Computed values

Compound, Symmetry, Functional, Formation energy per atom [eV atom⁻¹]
Sn8Ni9Hf8, P-4m2, DFT-r2SCAN, -0.6
Rh6SiAsP, I4mm, DFT-r2SCAN, -0.7
KSiHS, C2/m, r2SCAN+rVV10, -0.8
CsAlS2, C2/c, r2SCAN+rVV10, -1.6